Computed values

| Compound | Space group | Functional | Result |
|---|---|---|---|
| rhombohedral LaCuF6 | R-3m | DFT-r2SCAN | number of electrons in occupied 5d states per La atom 0.8; normalized first moment of the occupied La 5d projected density of states about the VBM -2.76 eV; number of electrons in occupied 4f states per La atom 0.2; normalized first moment of the occupied La 4f projected density of states about the VBM -2.05 eV; number of electrons in occupied 3d states per Cu atom 8.7; normalized first moment of the occupied Cu 3d projected density of states about the VBM -3.14 eV |
| monoclinic Na2MoS4 | P2_1/m | r²SCAN+rVV10 | number of electrons in occupied 4d states per Mo atom 4.9; number of electrons in occupied 3p states per S atom 4.6; normalized first moment of the occupied S 3p projected density of states about the VBM -1.87 eV |
| monoclinic MnPd4In | C2/m | DFT-r2SCAN | number of electrons in occupied 5p states per In atom 2.1; band center ε_5p − EF of occupied In states -3.61 eV |
| BaNiSc2S4 | Cmcm | DFT-r2SCAN | number of electrons in occupied 5p states per Ba atom 6.0; normalized first moment of the occupied Ba 5p projected density of states about the VBM -13.57 eV; number of electrons in occupied 3d states per Ni atom 8.9; normalized first moment of the occupied Ni 3d projected density of states about the VBM -1.54 eV; number of electrons in occupied 3d states per Sc atom 1.7; number of electrons in occupied 3p states per S atom 5.0 |